Simulation summary

Formula & Space group & Functional & Result \\
\hline
NTaZr$_3$ & #221 & DFT (PBEsol) & formation energy -0.74 eV per atom \\
AuGaSe2 & R-3m & PET-OMat-S (machine-learned potential) & volume 24.9 Å³ per atom \\